Relaxed structures from a DFT study of these cases:
- an O vacancy with 2 N in place of 2 O beside it near the interface of amorphous SiO2 on β-Ga2O3(-201)
- an O vacancy near the interface of amorphous SiO2 on β-Ga2O3(-201)

They can include metastable forms and reference structures, such as a clean host or a free molecule. Learned potentials proposed many of the starting structures, and made any amorphous part.

A periodic cell (Ga60N2O153Si33, charge +2, net moment 2 μB), relaxed in r2SCAN:
248
Lattice="10.5862 0 0 0.3246 10.5813 0 0 0 27.0751" pbc="T T T"
Ga 8.004 0.617 0.35
Ga 4.089 6.868 0.369
Ga 10.301 2.899 0.604
Ga 1.77 4.793 0.707
O 9.79 1.127 0.839
O 3.525 5.183 0.922
O 5.829 7.203 0.925
O 8.054 9.429 0.908
O 8.954 6.514 1.018
O 1.464 3.043 1.132
O 2.076 0.375 1.234
Ga 6.381 8.87 1.31
O 10.746 8.902 1.263
O 6.931 1.66 1.397
O 3.026 8.037 1.409
O 4.156 2.422 1.549
O 6.295 4.505 1.484
O 5.146 10.155 1.524
O 9.098 3.858 1.55
O 0.839 6.01 1.686
Ga 0.141 0.097 2.274
Ga 7.47 3.256 2.257
Ga 4.572 4.239 2.302
Ga 6.642 6.149 2.322
Ga 9.039 8.501 2.284
Ga 5.403 1.158 2.421
Ga 1.451 7.587 2.442
Ga 3.521 9.643 2.408
Ga 2.382 2.111 2.481
Ga 9.703 5.479 2.511
O 7.224 8.02 2.978
O 0.751 1.542 3.346
O 1.709 9.365 3.329
O 9.54 10.078 3.285
O 3.513 0.825 3.439
O 5.702 2.875 3.426
O 2.997 3.697 3.392
O 7.977 5.323 3.438
O 5.121 5.746 3.417
O 10.052 7.314 3.403
O 6.41 0.099 3.668
O 8.498 2.305 3.653
O 0.142 4.39 3.707
O 4.558 8.595 3.663
O 2.336 6.554 3.764
Ga 8.072 0.62 4.22
Ga 10.189 2.725 4.222
Ga 1.837 4.854 4.226
Ga 4.042 6.941 4.254
Ga 6.229 9.035 4.277
Ga 1.516 9.486 5.229
Ga 3.407 0.988 5.315
Ga 5.583 3.114 5.265
Ga 7.769 5.263 5.286
Ga 9.926 7.367 5.278
O 7.269 3.586 5.844
O 1.026 7.818 5.827
O 3.207 9.888 5.816
O 5.097 1.442 5.859
O 9.458 5.691 5.876
O 0.032 0.093 6.031
O 2.22 2.191 6.032
O 4.429 4.306 6.046
O 6.581 6.486 5.974
O 8.724 8.571 5.973
O 7.89 0.762 6.08
O 10.061 2.851 6.086
O 1.655 4.963 6.076
O 3.839 7.097 6.087
O 6.019 9.218 6.082
Ga 6.096 0.397 7.128
Ga 0.677 1.608 7.107
Ga 8.297 2.5 7.102
Ga 2.858 3.72 7.064
Ga 10.483 4.599 7.112
Ga 5.043 5.869 7.051
Ga 2.063 6.732 7.063
Ga 7.21 7.97 7.086
Ga 4.222 8.862 7.099
Ga 9.388 10.088 7.079
O 1.092 3.352 8.128
O 3.263 5.462 8.054
O 0.536 6.129 8.123
O 5.453 7.62 8.059
O 2.679 8.256 8.103
O 7.626 9.707 8.079
O 4.843 10.409 8.089
O 9.474 1.27 8.155
O 6.738 1.944 8.157
O 8.925 4.012 8.161
O 1.703 0.538 8.326
O 3.871 2.656 8.31
O 6.1 4.831 8.269
O 8.256 6.87 8.29
O 10.42 8.98 8.252
Ga 5.536 3.18 8.809
Ga 7.772 5.215 8.924
Ga 9.943 7.32 8.859
Ga 1.507 9.447 8.876
Ga 3.383 0.985 8.979
Ga 3.064 5.596 9.883
Ga 5.262 7.79 9.903
Ga 7.499 9.758 9.949
Ga 9.3 1.385 10.043
Ga 0.994 3.422 10.001
O 4.754 6.092 10.366
O 6.998 8.064 10.428
O 9.192 10.227 10.414
O 0.416 1.81 10.611
O 2.653 3.942 10.572
O 5.957 0.296 10.706
O 5.528 3.377 10.687
O 2.006 6.835 10.706
O 9.798 7.346 10.724
O 4.189 9.019 10.658
O 1.315 9.491 10.719
O 3.184 1.221 10.787
O 10.372 4.623 10.801
O 7.646 5.204 10.814
Ga 6.376 1.895 11.527
N 8.223 2.261 11.476
Ga 5.656 5.092 11.616
Ga 0.491 6.219 11.636
Ga 7.983 7.068 11.701
Ga 2.69 8.457 11.7
Ga 10.227 9.232 11.694
Ga 1.488 0.75 11.934
Ga 8.923 4.077 11.866
Ga 3.586 2.832 11.961
Ga 4.733 10.463 11.994
O 8.633 8.709 12.532
O 6.372 6.455 12.637
O 10.375 0.221 12.709
O 4.941 1.66 12.673
O 2.994 10.071 12.69
O 4.251 4.473 12.804
O 0.817 7.87 12.816
O 2.012 2.333 12.924
O 1.399 5.12 12.885
O 3.698 7.345 12.877
O 8.997 5.918 12.995
Ga 9.045 1.424 13.096
O 5.818 9.385 13.232
O 9.716 3.155 13.405
Ga 3.043 5.76 13.366
Ga 0.893 3.526 13.741
Ga 5.391 7.642 13.699
Ga 7.569 9.46 13.831
O 7.78 0.592 14.253
Si 8.61 6.566 14.511
Si 0.818 7.816 14.458
O 7.485 7.738 14.621
O 1.894 6.637 14.929
O 9.992 7.269 15.02
O 1.256 9.249 15
O 4.793 7.195 15.341
O 0.968 4.104 15.456
N 8.056 5.281 15.499
O 9.642 0.298 15.715
O 7.788 2.555 15.704
Si 1.685 5.402 16.041
Si 8.188 0.97 16.112
Si 0.821 10.309 16.15
O 3.263 5.086 16.219
O 1.499 0.991 16.336
Si 7.333 3.972 16.269
O 5.739 4.122 16.333
O 6.969 0.003 16.677
O 3.543 2.615 16.716
Si 4.87 7.896 16.759
O 3.975 9.268 16.907
Si 4.24 4.035 16.955
O 6.419 8.229 17.158
O 0.871 6.013 17.269
Si 2.33 1.829 17.445
O 0.79 9.407 17.476
O 8.762 1.438 17.651
Si 6.87 9.582 17.917
O 7.894 3.976 17.961
O 4.252 6.983 17.966
O 1.394 2.808 18.342
Si 3.929 9.926 18.407
O 3.081 0.859 18.475
O 4.36 4.433 18.528
O 9.131 6.187 18.639
Si 10.768 6.19 18.717
Si 8.383 2.485 18.751
O 5.528 9.971 18.812
O 6.446 6.032 18.869
O 8.14 9.364 18.916
Si 4.822 5.92 19.018
Si 1.129 9.069 19.011
Si 7.852 5.337 19.079
O 2.735 9.171 19.257
O 0.685 7.557 19.358
O 7.003 2.163 19.526
O 9.673 2.84 19.632
O 0.632 4.963 19.638
Si 0.633 3.353 19.667
O 10.663 10.02 19.837
Si 9.088 9.722 20.193
O 7.901 4.711 20.542
O 4.306 6.21 20.504
O 8.132 0.414 20.956
Si 6.914 1.464 21.009
O 1.296 2.974 21.073
O 5.475 0.778 21.264
O 9.118 8.522 21.285
O 3.286 10.222 21.748
Si 7.253 4.25 21.98
Si 4.361 5.601 22.013
O 3.514 2.235 22.13
O 7.271 2.632 22.074
O 5.708 4.697 22.084
Si 4.119 0.754 22.154
Si 2.308 3.28 22.302
O 3.008 4.739 22.276
O 0.86 8.753 22.585
Si 9.793 8.636 22.76
Si 2.148 9.731 22.855
O 8.205 4.919 23.087
O 4.475 6.805 23.075
O 1.185 0.542 23.345
O 9.231 10 23.467
O 9.255 7.337 23.569
O 4.558 0.457 23.685
O 1.469 3.069 23.702
Si 8.237 6.179 24.11
O 3.057 9.15 24.058
Si 0.892 1.716 24.385
O 6.711 6.592 24.353
Si 5.205 7.142 24.498
O 9.891 1.609 24.704
Si 4.389 9.873 24.672
O 5.498 8.728 24.783
Si 8.965 0.247 24.854
O 8.76 5.696 25.549
O 7.655 0.732 25.644
O 4.245 6.623 25.673
O 1.596 1.453 25.846
O 9.908 9.715 25.889
O 4.044 10.525 26.125
O 10.79 7.235 26.29
O 1.782 9.383 26.355
Si 2.217 0.189 26.666
O 0.166 4.63 26.709
Si 9.782 6.019 26.729
Si 0.341 8.785 26.678

A periodic cell (Ga60N2O153Si33, charge +1, net moment 1 μB), relaxed in r2SCAN:
248
Lattice="10.5862 0 0 0.3246 10.5813 0 0 0 27.0751" pbc="T T T"
Ga 8 0.584 0.36
Ga 4.089 6.855 0.391
Ga 10.274 2.888 0.633
Ga 1.765 4.767 0.683
O 9.784 1.106 0.829
O 3.516 5.166 0.882
O 5.833 7.174 0.937
O 8.063 9.389 0.9
O 1.436 3.031 1.114
O 8.979 6.545 1.081
O 2.063 0.347 1.218
Ga 6.391 8.842 1.325
O 10.764 8.886 1.27
O 6.955 1.636 1.401
O 3.023 8.011 1.434
O 4.128 2.38 1.472
O 6.313 4.475 1.464
O 5.14 10.109 1.51
O 9.086 3.853 1.58
O 0.844 5.97 1.701
Ga 4.573 4.085 2.213
Ga 0.157 0.083 2.274
Ga 5.33 1.208 2.32
Ga 7.458 3.226 2.296
Ga 6.608 6.1 2.339
Ga 9.046 8.453 2.275
Ga 2.484 2.093 2.397
Ga 3.528 9.62 2.419
Ga 9.708 5.448 2.541
Ga 1.455 7.553 2.454
O 7.226 7.997 2.99
O 0.799 1.522 3.316
O 1.709 9.327 3.343
O 9.539 10.05 3.272
O 5.803 2.865 3.446
O 2.999 3.664 3.411
O 5.095 5.673 3.394
O 10.074 7.287 3.423
O 3.501 0.741 3.452
O 7.978 5.311 3.458
O 6.375 0.106 3.637
O 8.538 2.276 3.67
O 4.551 8.552 3.68
O 0.133 4.372 3.75
O 2.319 6.538 3.803
Ga 8.046 0.597 4.174
Ga 10.24 2.669 4.207
Ga 1.854 4.811 4.209
Ga 4.053 6.88 4.232
Ga 6.217 9.043 4.249
Ga 5.631 3.061 5.245
Ga 1.554 9.429 5.225
Ga 3.437 0.93 5.291
Ga 7.806 5.203 5.293
Ga 9.963 7.311 5.284
O 5.113 1.403 5.883
O 7.304 3.541 5.89
O 9.485 5.646 5.912
O 1.047 7.778 5.871
O 3.228 9.841 5.854
O 0.072 0.031 6.044
O 6.618 6.419 5.996
O 8.764 8.507 5.994
O 7.914 0.703 6.066
O 2.26 2.123 6.052
O 10.105 2.788 6.088
O 4.479 4.237 6.071
O 1.69 4.905 6.08
O 3.872 7.036 6.085
O 6.051 9.169 6.075
Ga 2.902 3.654 7.046
Ga 5.08 5.806 7.039
Ga 6.128 0.34 7.111
Ga 0.721 1.544 7.097
Ga 8.34 2.433 7.087
Ga 10.532 4.53 7.101
Ga 2.107 6.666 7.051
Ga 7.242 7.913 7.07
Ga 4.257 8.802 7.092
Ga 9.421 10.028 7.055
O 1.133 3.286 8.133
O 3.299 5.398 8.055
O 0.59 6.057 8.141
O 5.487 7.564 8.057
O 2.726 8.179 8.129
O 7.661 9.648 8.077
O 4.888 10.34 8.11
O 9.507 1.2 8.155
O 6.785 1.871 8.171
O 8.979 3.936 8.173
O 1.73 0.48 8.347
O 3.895 2.603 8.335
O 6.124 4.777 8.292
O 8.286 6.816 8.299
O 10.442 8.934 8.276
Ga 5.576 3.109 8.784
Ga 9.985 7.253 8.83
Ga 7.816 5.144 8.89
Ga 1.546 9.378 8.863
Ga 3.418 0.922 8.971
Ga 3.095 5.527 9.869
Ga 5.293 7.724 9.892
Ga 7.538 9.683 9.934
Ga 9.346 1.309 10.025
Ga 1.035 3.352 9.993
O 4.777 6.031 10.375
O 7.028 7.995 10.429
O 9.215 10.167 10.457
O 0.451 1.746 10.621
O 2.68 3.887 10.598
O 6.011 0.209 10.735
O 5.567 3.288 10.68
O 9.856 7.256 10.703
O 4.24 8.943 10.694
O 1.369 9.409 10.714
O 3.219 1.152 10.792
O 10.428 4.545 10.821
O 7.689 5.121 10.786
O 2.074 6.743 10.784
Ga 6.42 1.82 11.53
N 8.269 2.194 11.484
Ga 5.71 5.002 11.573
Ga 0.518 6.15 11.648
Ga 8.024 6.946 11.643
Ga 2.73 8.397 11.723
Ga 10.284 9.143 11.685
Ga 1.549 0.691 11.931
Ga 8.985 4 11.882
Ga 3.636 2.747 11.951
Ga 4.793 10.372 12.01
O 8.705 8.53 12.506
O 6.41 6.351 12.618
O 10.445 0.143 12.687
O 4.989 1.572 12.681
O 3.044 10.007 12.713
O 4.3 4.391 12.783
O 2.07 2.277 12.941
O 1.404 5.095 12.95
O 3.741 7.285 12.916
O 0.844 7.85 12.851
Ga 9.127 1.349 13.033
O 9.037 5.762 12.959
Ga 3.079 5.681 13.25
O 5.876 9.273 13.257
O 9.82 3.052 13.416
Ga 5.439 7.518 13.722
Ga 0.976 3.47 13.802
Ga 7.631 9.202 13.794
O 8.072 0.212 14.246
Si 8.636 6.362 14.488
Si 0.76 7.833 14.5
O 7.492 7.52 14.617
O 7.46 2.367 14.863
O 1.894 6.754 15.021
O 9.968 7.144 14.991
O 0.904 9.35 15.032
N 8.173 4.995 15.413
O 4.844 7.206 15.392
O 1.104 4.138 15.479
Si 8.021 1.036 15.78
Si 7.304 3.625 15.896
O 9.59 0.697 16.13
Si 1.718 5.487 16.092
O 5.778 4.026 16.202
Si 0.727 10.447 16.227
O 1.533 1.044 16.308
O 3.295 5.209 16.368
O 6.98 0.199 16.712
O 3.576 2.734 16.761
Si 4.929 7.982 16.765
O 4.018 9.35 16.875
O 8.039 2.549 17.032
Si 4.341 4.133 16.973
O 6.489 8.375 17.1
O 0.786 6.036 17.284
Si 2.349 1.918 17.421
O 0.799 9.508 17.524
Si 6.902 9.714 17.908
O 4.342 7.126 18.022
O 1.403 2.881 18.319
O 3.099 0.938 18.443
O 7.738 4.46 18.386
Si 3.957 10.011 18.373
O 4.678 4.585 18.499
Si 8.136 2.923 18.644
Si 10.724 6.298 18.746
O 9.116 6.575 18.829
O 5.553 10.065 18.792
O 8.195 9.532 18.878
Si 1.178 9.128 19.045
Si 4.89 6.091 19.116
O 2.784 9.261 19.241
O 9.591 2.731 19.308
O 6.452 6.495 19.337
O 6.976 2.108 19.405
Si 7.856 5.728 19.39
O 0.852 7.584 19.373
Si 0.499 3.366 19.574
O 0.413 4.971 19.601
O 10.69 10.049 19.887
Si 9.098 9.791 20.216
O 4.111 6.208 20.513
O 8.02 5.063 20.849
Si 6.888 1.51 20.938
O 8.103 0.453 20.993
O 1.098 3.01 21.023
O 5.44 0.844 21.234
O 9.096 8.544 21.255
O 3.261 10.191 21.715
O 3.364 2.22 21.948
O 7.245 2.726 21.937
Si 4.254 5.599 22.016
Si 4.051 0.782 22.085
Si 7.211 4.338 22.07
O 5.641 4.742 22.066
Si 2.174 3.266 22.225
O 2.913 4.708 22.266
O 0.835 8.706 22.569
Si 9.764 8.582 22.743
Si 2.107 9.716 22.821
O 4.373 6.795 23.085
O 1.11 0.528 23.257
O 8.071 4.786 23.351
O 9.222 7.247 23.497
O 9.195 9.922 23.481
O 4.447 0.565 23.641
O 1.391 3.03 23.649
O 3.012 9.194 24.047
Si 8.176 6.178 24.176
Si 0.843 1.67 24.346
O 6.662 6.664 24.314
Si 5.155 7.21 24.463
O 5.477 8.806 24.627
Si 4.352 9.938 24.622
O 9.846 1.557 24.676
Si 8.944 0.186 24.859
O 7.633 0.655 25.649
O 8.677 5.825 25.651
O 4.229 6.749 25.68
O 1.576 1.402 25.786
O 9.937 9.681 25.885
O 4.052 10.537 26.099
O 0.232 7.218 26.312
O 1.813 9.356 26.358
Si 2.227 0.181 26.655
O 10.704 4.633 26.709
Si 0.373 8.77 26.691
Si 9.781 6.041 26.78

A periodic cell (Ga60N2O153Si33), relaxed in r2SCAN:
248
Lattice="10.5862 0 0 0.3246 10.5813 0 0 0 27.0751" pbc="T T T"
Ga 7.995 0.628 0.367
Ga 4.083 6.88 0.389
Ga 10.278 2.909 0.647
Ga 1.763 4.791 0.711
O 9.788 1.127 0.832
O 3.511 5.197 0.895
O 5.825 7.217 0.931
O 8.048 9.432 0.901
O 8.953 6.524 1.015
O 1.436 3.053 1.138
O 2.058 0.35 1.235
Ga 6.375 8.884 1.343
O 10.742 8.905 1.267
O 6.942 1.676 1.403
O 3.016 8.048 1.423
O 4.116 2.413 1.487
O 6.298 4.508 1.46
O 5.129 10.153 1.529
O 9.076 3.875 1.57
O 0.831 6.014 1.692
Ga 4.565 4.12 2.229
Ga 0.158 0.118 2.286
Ga 5.322 1.249 2.341
Ga 7.448 3.267 2.302
Ga 6.596 6.135 2.33
Ga 9.029 8.523 2.295
Ga 2.479 2.132 2.428
Ga 3.518 9.655 2.44
Ga 9.688 5.49 2.518
Ga 1.446 7.591 2.451
O 7.214 8.042 2.989
O 0.786 1.562 3.328
O 1.69 9.364 3.343
O 9.53 10.103 3.279
O 2.986 3.711 3.425
O 7.961 5.348 3.445
O 5.085 5.716 3.391
O 10.039 7.327 3.407
O 3.487 0.783 3.47
O 5.789 2.911 3.454
O 6.375 0.141 3.636
O 8.531 2.316 3.665
O 10.709 4.414 3.728
O 4.547 8.582 3.677
O 2.314 6.575 3.789
Ga 8.035 0.647 4.196
Ga 10.226 2.72 4.219
Ga 1.833 4.858 4.224
Ga 4.042 6.916 4.248
Ga 6.205 9.086 4.267
Ga 1.518 9.493 5.237
Ga 3.403 0.994 5.314
Ga 5.598 3.128 5.257
Ga 7.771 5.271 5.291
Ga 9.925 7.375 5.281
O 1.019 7.829 5.844
O 3.201 9.895 5.843
O 5.09 1.462 5.874
O 7.279 3.604 5.875
O 9.457 5.705 5.888
O 0.035 0.103 6.039
O 6.581 6.492 5.982
O 8.727 8.579 5.979
O 7.884 0.77 6.073
O 2.222 2.193 6.055
O 10.074 2.86 6.089
O 4.442 4.309 6.067
O 1.655 4.971 6.083
O 3.84 7.097 6.088
O 6.019 9.233 6.08
Ga 6.095 0.41 7.126
Ga 0.679 1.618 7.117
Ga 8.305 2.51 7.099
Ga 2.864 3.726 7.066
Ga 10.49 4.605 7.112
Ga 5.046 5.875 7.057
Ga 2.067 6.734 7.062
Ga 7.21 7.981 7.083
Ga 4.223 8.867 7.103
Ga 9.386 10.101 7.075
O 1.094 3.363 8.14
O 3.262 5.469 8.062
O 0.54 6.136 8.131
O 5.454 7.632 8.061
O 2.681 8.255 8.113
O 7.627 9.716 8.08
O 4.847 10.415 8.097
O 9.474 1.286 8.155
O 6.745 1.951 8.164
O 8.936 4.019 8.171
O 1.703 0.543 8.336
O 3.872 2.664 8.321
O 6.103 4.842 8.279
O 8.259 6.878 8.285
O 10.422 8.991 8.251
Ga 5.54 3.187 8.806
Ga 7.78 5.223 8.93
Ga 9.944 7.33 8.856
Ga 1.509 9.451 8.879
Ga 3.385 0.992 8.981
Ga 3.053 5.61 9.888
Ga 5.264 7.8 9.91
Ga 9.291 1.422 10.047
Ga 0.983 3.445 10.011
Ga 7.508 9.766 9.955
O 4.746 6.102 10.36
O 7.004 8.069 10.421
O 9.202 10.258 10.395
O 0.415 1.824 10.609
O 2.648 3.954 10.575
O 5.964 0.307 10.708
O 5.518 3.379 10.685
O 2.004 6.841 10.731
O 9.806 7.366 10.715
O 4.186 9.027 10.662
O 1.323 9.5 10.721
O 3.184 1.229 10.788
O 10.366 4.639 10.819
O 7.635 5.21 10.807
Ga 6.378 1.905 11.534
N 8.22 2.292 11.487
Ga 5.659 5.099 11.602
Ga 0.473 6.236 11.662
Ga 7.987 7.083 11.723
Ga 2.695 8.461 11.722
Ga 10.23 9.25 11.679
Ga 1.488 0.762 11.933
Ga 8.917 4.125 11.919
Ga 3.588 2.843 11.957
Ga 4.735 10.467 12.002
O 8.624 8.753 12.481
O 6.362 6.463 12.614
O 10.376 0.234 12.705
O 4.939 1.67 12.674
O 2.991 10.085 12.694
O 4.252 4.484 12.795
O 0.811 7.882 12.821
O 2.019 2.341 12.923
O 1.407 5.129 12.895
O 3.716 7.362 12.897
O 8.992 5.94 12.977
Ga 9.041 1.436 13.099
O 5.812 9.401 13.221
O 9.738 3.147 13.403
Ga 3.052 5.778 13.367
Ga 5.445 7.645 13.729
Ga 0.901 3.535 13.75
Ga 7.577 9.47 13.808
O 7.775 0.597 14.235
Si 0.772 7.822 14.465
Si 8.552 6.513 14.586
O 7.449 7.765 14.562
O 1.854 6.647 14.94
O 9.935 7.327 15.006
O 1.241 9.255 15.001
O 4.764 7.213 15.347
O 1.014 4.076 15.47
N 8.099 5.283 15.534
O 9.606 0.281 15.733
O 7.753 2.53 15.725
Si 1.692 5.399 16.039
Si 8.162 0.985 16.128
Si 7.361 4.029 16.177
O 3.279 5.102 16.203
Si 0.789 10.302 16.152
O 5.735 4.041 16.325
O 1.462 0.986 16.353
O 6.946 0.006 16.688
O 3.492 2.626 16.713
Si 4.854 7.9 16.765
Si 4.251 4.024 16.926
O 3.961 9.277 16.914
O 6.399 8.236 17.173
O 0.879 5.995 17.281
Si 2.296 1.837 17.449
O 0.773 9.39 17.476
O 8.748 1.422 17.678
Si 6.85 9.59 17.921
O 7.889 3.974 17.977
O 4.231 6.995 17.977
O 1.358 2.797 18.363
Si 3.912 9.937 18.408
O 3.06 0.868 18.476
O 4.344 4.432 18.508
O 9.116 6.209 18.644
Si 8.352 2.504 18.741
Si 10.749 6.184 18.71
O 5.508 9.982 18.824
O 6.429 6.037 18.872
O 8.116 9.37 18.93
Si 7.839 5.33 19.041
Si 4.811 5.911 19.002
Si 1.115 9.059 19.008
O 2.718 9.179 19.261
O 0.682 7.546 19.361
O 6.979 2.159 19.533
O 0.593 4.959 19.647
O 9.638 2.826 19.655
Si 0.59 3.35 19.678
O 10.652 10.013 19.836
Si 9.075 9.728 20.193
O 7.888 4.734 20.53
O 4.293 6.193 20.495
O 8.133 0.42 20.968
Si 6.916 1.471 21.013
O 1.256 2.985 21.089
O 5.486 0.772 21.295
O 9.107 8.531 21.29
O 3.292 10.217 21.739
Si 7.256 4.264 21.962
Si 4.356 5.594 22.004
Si 4.108 0.763 22.15
O 3.5 2.241 22.071
O 7.277 2.645 22.072
O 5.704 4.694 22.085
Si 2.296 3.279 22.294
O 3 4.737 22.275
O 0.857 8.755 22.575
Si 9.789 8.646 22.76
Si 2.146 9.732 22.845
O 8.204 4.93 23.078
O 4.466 6.796 23.067
O 1.185 0.548 23.319
O 9.238 10.01 23.472
O 9.253 7.344 23.566
O 4.497 0.509 23.701
O 1.489 3.059 23.709
O 3.051 9.149 24.047
Si 8.235 6.185 24.108
O 6.706 6.592 24.341
Si 0.917 1.702 24.393
Si 5.207 7.164 24.48
O 9.916 1.6 24.716
O 5.523 8.757 24.676
Si 4.382 9.877 24.66
Si 8.978 0.247 24.869
O 8.756 5.709 25.545
O 7.668 0.739 25.648
O 4.252 6.704 25.675
O 1.646 1.424 25.828
O 9.91 9.701 25.886
O 4.06 10.463 26.137
O 10.789 7.235 26.287
O 1.781 9.374 26.345
Si 2.239 0.167 26.681
O 0.148 4.635 26.711
Si 9.778 6.023 26.736
Si 0.343 8.782 26.689
